First-principles data

Crystal  Symmetry  System  Functional  Remark  Result
Sn4 cluster adsorbed on clean TiC(100)  -  lowest-energy structure found, unreacted with the surface  r2SCAN+rVV10  this method missed its lab check  cluster binding energy per atom vs. separated adatoms on the surface (positive = bound) 1.01 eV; detachment energy of one atom to an isolated adatom 1.46 eV; cohesive energy per atom of the adsorbed cluster, including its bonding to the surface, vs. free atoms (positive = bound) 3.87 eV; dissociation energy into adsorbed 2-atom and 2-atom clusters 1.34 eV
Ru(0001) slab with an ordered (2×2) overlayer of O adatoms in threefold hcp positions (¼ monolayer)  -  F atom (bonded to C) of intact adsorbed CF2, 0.99 nm⁻² coverage  r2SCAN ΔSCF on r2SCAN+rVV10 geometries  its lab check passed, but had no case like this; at best metastable, as a reacted form is lower  F 1s binding energy (referenced to the Fermi level, calibrated to one measured line) 685.85 eV
reaction dmap* → CH3N(CH3)CH2C(CH3)O* + H* on Al/Ni-terminated NiAl(110) precovered with 6.4 O per nm²  -  0.94 nm² cell, dmap: 1-dimethylamino-2-propoxide  r2SCAN+rVV10//rev-vdW-DF2  the same calculation in rev-vdW-DF2 missed its lab check on clean surfaces' barriers; the surface itself rearranges; the layer rearranges into a higher form than its reference, and a lower one may exist; the barrier may be too high, as the path starts above the reactants' lowest state; the search may have missed a lower arrangement of the layer  reverse activation energy relative to the separately adsorbed products 0.83 eV
alpha-quartz SiO2  -  F_i, spin state with total moment 0 μB for defect charge +1 and 1 μB for defect charge 0, metastable form of the defect at charge +1  DFT (r2SCAN)  the same atoms are lower as another defect; one vibration describes it poorly; one charge would lose its carrier to a band; from an extrapolated curve; such values missed their lab check  HR factor, q = +1, starting at the q = 0 geometry 59
amorphous Ga2O3  -  O atom (bonded to 3 Ga; 3.68 Å from the defect) at interstitial H (charge +1; as a hydroxyl; nearest metals Ga at 2.5 Å, Ga at 2.5 Å, Ga at 2.7 Å, Ga at 2.9 Å and Ga at 3.1 Å)  DFT (r2SCAN)  not checked against measurements; a learned potential made the glass; without the cell's charged background, about 0.2 eV higher per unit of positive charge; with the core hole its sign may differ  initial-state O 1s binding energy relative to the average for oxygen in the defect-free film -0.14 eV; initial-state chemical shift of the O 1s XPS binding energy from the same atom's defect-free value 0.00 eV
amorphous GaZnO_x (Ga/Zn = 5/1)  -  O atom (of a hydroxyl; neighbours Ga at 1.84 Å (which has 4 O), Ga at 1.89 Å (5 O); H at 1.044 Å; 1.04 Å from the defect) at interstitial H (charge +1; as a hydroxyl; nearest metals Ga at 2.3 Å, Ga at 2.4 Å, Zn at 2.4 Å, Ga at 2.7 Å and Ga at 2.8 Å), spectrum broadened by 1 eV, photon energies calibrated using the experimental ZnO peak  r2SCAN with a full core hole  not checked against measurements; a learned potential made the glass  peak absorption cross section at the oxygen K edge (1st peak out of 2) 1.42 Mb; peak absorption cross section at the oxygen K edge (2nd peak out of 2) 1.26 Mb
BH2F(a) → BHF(a) + H(a) on the Rh(100) facet  -  -  harmonic transition-state theory on r2SCAN+rVV10//rev-vdW-DF2  the same calculation in rev-vdW-DF2 missed its lab check on barriers; no saddle, as the path falls straight to the products; further bonds break past the saddle  log10 k_fwd (s⁻¹) at 200 °C 12.2; log10 k_fwd (s⁻¹) at 300 °C 12.2; log10 k_fwd (s⁻¹) at 400 °C 12.2; log10 of the backward rate constant in site⁻¹ s⁻¹ at 300 °C and unit coverages -1.5; log10 γ at 300 °C, γ = reaction probability per gas-surface collision -0.5
aqueous cleavage of the Ga-O bond of Ga(OH)2(H2O)-OSn(OH)3 (a cluster model of an oxide of In, Ga, Zn or Sn, such as IGZO or ITO) by H2O2 (keeping its O-O bond)  -  3 additional explicit H₂O, etchant at 1 mol L⁻¹, path starting with binding of the new group at the metal center  LC-ωPBE-D3(BJ)/SMD//B3LYP-D4  this method missed its lab check; includes the metal's uptake of water; the metal may hold too few waters; forms with a further bridge, which can be much lower, were left out  Gibbs free energy of the reactant complex relative to the separated reactants at 25 °C -58.7 kJ/mol; ΔG‡(TS1) vs. separated reactants (Ga–O formation + H transfer, 25 °C) -36.8 kJ/mol; ΔG‡(TS2) with respect to the separated reactants for Ga–O bond scission at 25 °C -13.6 kJ/mol; product-complex free energy at 25 °C, referenced to the free reactants -38.8 kJ/mol
luzonite Ga3AlAs4  P-43m  interstitial O, an ordered alloy, with the pure elements as reservoirs  rev-vdW-DF2 with HSE06 band edges  a lower state may be missing; not checked against measurements  defect formation energy at mid-gap -1.55 eV; ground-state defect charge for EF − EV = Eg/2 0.00 e
sinoite (Si2N2O)  -  Mn_Si, charge 0, spin 3/2, about C1 symmetry, nucleus: Si with 1 O at 1.62 Å and 3 N at 1.72 to 1.73 Å, 3.13 Å from the atom with the most spin  DD-PBE0 on HSE06 geometries  -  spin density integrated over the atom's Voronoi cell 0.010 electrons
V_N near the Si3N4/GaN(1-100) interface  -  GaN side of interface 2, depth 1.6 Å, 4 Ga first neighbours  HISS  one site in one model; the same calculation in HSE06 missed its lab check  effective Hubbard correlation energy U of the defect at charge +1 2.27 eV; effective Hubbard correlation energy U of the defect at charge 0 0.01 eV; effective Hubbard correlation energy U of the defect at charge -1 1.26 eV
polar orthorhombic (Pca21) Hf0.5Zr0.5O2 with C on 1.56% of the anion sites and compensating vacancies on 1.56% of the O sites  -  stress-free, one quasi-random Hf16Zr16CO62 cell, uniform polarization reversal with oxygen crossing the cation planes, through Pbcm  r2SCAN+rVV10  this method missed its lab check; real films switch at far lower fields  forward intrinsic coercive field (maximum-slope estimate from the switching path) 17.2 MV/cm; intrinsic coercive field from max. dE/dP along the path, backward switching 17.8 MV/cm
Ga monomer on bare MgO(100)  -  -  DFT-PBEsol  the same calculation in r2SCAN+rVV10 missed its lab check on barriers  hopping barrier along the easiest diffusion direction 0.071 eV
initially bare (110) surface of rutile GeO2 after exchanging 1.9 oxygen atoms per square nanometer for 2 bromine atoms apiece  -  reaction O(surface) + Br2(g) → 2 Br(surface) + 1/2 O2(g), in-plane supercell area: 1.07 nm2  r2SCAN+rVV10  not checked against measurements; sensitive to the slab's thickness  mean energy change of the reaction on going from zero to this coverage 0.14 eV
gas-phase ligand exchange Hf(N(CH3)2)4 + AlH(CH3)2 → HfH(N(CH3)2)3 + Al(N(CH3)2)(CH3)2  -  -  collision-limit rate theory on r2SCAN-D4//ωB97X-D3(BJ)  not checked against measurements; no saddle was found, and the real rate may be far lower; the pair may be trapped as a complex  log10 of an upper limit on the rate constant (cm³ molecule⁻¹ s⁻¹) at 100 °C in the high-pressure limit -10.0; log10 of an upper limit on the rate constant (cm³ molecule⁻¹ s⁻¹) at 200 °C in the high-pressure limit -9.9; log10 of an upper limit on the rate constant (cm³ molecule⁻¹ s⁻¹) at 300 °C in the high-pressure limit -9.8; log10 of an upper limit on the rate constant (cm³ molecule⁻¹ s⁻¹) at 400 °C in the high-pressure limit -9.8
hydroxylated monoclinic HfO2(-111) with terminal and bridging OH densities of 2.3 and 2.3 nm⁻² respectively  -  ordered monolayer of the silanetriol C4H12O3Si (O-H* + R-Si(OH)3 → O-Si(OH)2R* + H2O, R = butyl), 4.58 molecules/nm², 2 per cell  rev-vdW-DF2  this kind of calculation missed its lab check; such tilts were far too large; the silanes aren't cross-linked  average inclination of the tails to the substrate normal 17.5 deg
OH–Si(111) with one OH on every atop site  -  band of the O-H stretch of weakly hydrogen-bonded OH bonded to Si (mixed with the O-H stretch of OH bonded to Si; one mode per cell) at the reacting site after the step O-H* + SiMe3(NMe2) → O-SiMe3* + HNMe2, slab model with a cell area of 1.2 nm²  DFT-PBEsol  not checked against measurements; an idealized termination; the product may have lower forms  infrared intensity I⊥ (per cell, field perpendicular to the surface plane) 1.7 km/mol
Na2Si2O5 with an amorphous structure  -  one He atom, at one cell's bottleneck, in a ring of 2 Na, 4 Si and 6 O atoms, centred 1.56 Å from the nearest atom of the undisturbed glass, closest contact He to Na 2.22 Å  r2SCAN+rVV10  not checked against measurements; a learned potential made the glass; bonds of the glass change  activation energy of permeability (peak of the lowest-barrier path across the glass, gas-phase reference) 0.66 eV; overall diffusion barrier along the optimal minimum-energy path (MEP) through the glass, referenced to the lowest-energy site 0.68 eV; ΔE_ZPE for the barrier to permeation 0.05 eV
O vacancy near the interface of HfO2/SiO2 on Si(001)  -  a-HfO2 region, 1.8 Å from interface 3 (second interface of SiO2 with HfO2), 3-fold coordinated to Hf  DFT (r2SCAN)  one site in one model; one charge is only metastable; the glass itself may hold the carrier; the same calculation in HSE06 missed its lab check  trap energy ET − EV for the +1/0 transition, referenced to the Si valence band 1.00 eV
wurtzite GaN  P63mc  F on N's site next to In on Ga's site, charge +1, spin 1/2, about Cs symmetry, nucleus: Ga with 4 N at 1.93 to 1.97 Å, 5.52 Å from the atom with the most spin, mean of 2 alike  r2SCAN on HSE06 geometries  this charge is never the stable one; the isotropic part lacks core polarization; in a test radical the isotropic part was over 25% off the all-electron value  A_iso(⁶⁹Ga) 23.8 MHz; Ga-69 dipolar hyperfine constant A_dip (A∥ = A_iso + 2A_dip) 1.20 MHz
reaction Mo((CH3)3CN)2Cl2* → Mo(CH3C(CH2)(CH3)N)((CH3)3CN)Cl2* + H* on Mo(110) precovered with 2.3 (CH3)3CN per nm²  -  periodic surface cell of 1.75 square nanometres  harmonic transition-state theory on r2SCAN+rVV10//rev-vdW-DF2  the same calculation in rev-vdW-DF2 missed its lab check on clean surfaces' barriers; may be too fast, as any rise to the separated fragments isn't counted  log10(sr) at 300 °C, with sr the reactive sticking coefficient without blocking by the layer 0.0
HfZrO4  Pc  H_i–W_Hf pair, spin state with total moment 1 μB for defect charge +2 and 2 μB for defect charge +1, metastable form of the defect at charge +1  HISS  the pair isn't bound at some charges; such values missed their lab check  classical (Franck-Condon) emission energy for radiative electron capture at charge +2 1.74 eV; vertical electron photoionization energy of the defect in charge state +1 3.79 eV
acidic Ti–N hydrolysis of TiF3-NHTi(OH)3 (oxidized Ti nitride surface cluster) with H3O⁺(aq)  -  hydrolysis reaction, 3 additional explicit waters, etchant concentration 1 mol/L  LC-ωPBE-D3(BJ)/SMD//B3LYP-D4  this method missed its lab check; the metal has fewer neighbors than in many solids, so may react far more easily than its film; the metal may hold too few waters; ωB97M-V's barriers on metals are below measured ones; forms with a further bridge, which can be much lower, were left out  Gibbs free energy of activation ΔG‡ at 25 °C for the greatest climb from the reactants or any previously reached minimum 46.6 kJ/mol; decadic logarithm of the Eyring–Polanyi rate per bond in s⁻¹ at 25 °C with etchant at 1 mol dm⁻³ 4.6
beta-Si3N4  -  Re_Si, charge state 0, total spin 1/2, point group approx. Cs  DD-PBE0 on HSE06 geometries  -  N↑ − N↓ summed over all N atoms 0.25 electrons; N↑ − N↓ summed over all Re atoms 0.71 electrons; N↑ − N↓ summed over all Si atoms 0.04 electrons
decomposition of adsorbed CHOH to adsorbed HCO and adsorbed H on silicon-terminated HfSi(210) (indexed with b < c < a)  -  -  rev-vdW-DF2  -  length of the breaking O-H bond in the transition state 1.32 Å; magnitude of the imaginary frequency at the transition state in the rigid-slab approximation 1433 cm-1; net Bader charge of the adsorbate at the transition state -1.57 e; ZPE correction to Ea,fwd -0.17 eV
orthorhombic Sb2Se3  Pnma  Ag_Sb, 4c site, 6 Se neighbors, mean distance 2.95 Å, chemical potentials giving the lowest formation energy: Δμ(Ag) = -0.16 eV, Δμ(Sb) = -0.65 eV (elemental references)  r2SCAN+rVV10 with HSE06 band edges  a lower state may be missing; not checked against measurements  formation energy at the VBM for charge state 0 0.94 eV; formation energy at the VBM for charge state -1 1.18 eV; formation energy at the VBM for charge state -2 1.65 eV; defect formation energy at mid-gap 0.23 eV
zincite (ZnO)  -  Mg_Zn–Ag_Zn pair, charge +1, spin 1, about C1 symmetry, nucleus: Mg with 4 O at 1.93 to 1.96 Å, part of the defect, 3.35 Å from the atom with the most spin  r2SCAN on HSE06 geometries  -  ²⁵Mg NQCC -2.76 MHz; spin density integrated over the atom's Voronoi cell -0.002 electrons
bixbyite Sc2O3  -  Al_i diffusion, path: the lowest for long-range travel, charge +3  hybrid DFT (HSE06)  not checked against measurements  diffusion barrier 1.79 eV
the reaction SiCl4* → SiCl3* + Cl* on Co/Si-terminated CoSi(100) precovered with 1.9 (Cp) per nm²  -  1.56 nm² cell  harmonic transition-state theory on rev-vdW-DF2  this method missed its lab check on clean surfaces' barriers; DFT didn't follow the whole path; may be too fast, as any rise to the separated fragments isn't counted  log10 k_fwd (s⁻¹) at 200 °C 8.8; log10 k_fwd (s⁻¹) at 300 °C 9.5; log10 k_fwd (s⁻¹) at 400 °C 9.9
polar orthorhombic (Pca21) ZrO2 with Si on 3.12% of the cation sites and Ti on 3.12% of the cation sites  -  stress-free, one quasi-random Zr30SiTiO64 cell, lowest unconstrained path found for polarization reversal in 32 formula units  DFT (r2SCAN)  not checked against measurements; the polar phase is strongly distorted  ferroelectric switching energy barrier 0.5 meV per formula unit
AlCl2* + CuCl* → AlCl3* + Cu* over Al/Cu-terminated η2-CuAl(001), axes labelled so that b < c < a  -  -  rev-vdW-DF2  this method puts whole depositions too far uphill  reaction energy with each species adsorbed separately 0.07 eV
cubic Ir  Fm-3m  random substitution of iridium by niobium, 5.8 for every 100 atomic sites of the perfect crystal  DFT-PBEsol  -  RMS atomic displacement from lattice sites 0.03 Å; max. principal strain vs. ideal crystal of equal volume, any cell, ±2 % points 0.1 %